Simulation summary

formula; space group; method; result
ScTi4CoPd14; P4/mmm; DFT (PBEsol); "shear modulus of elasticity 99 GPa; elastic modulus 254 GPa"
Cu5Se3; P21/c; r2SCAN+rVV10; heat of formation -0.13 eV per atom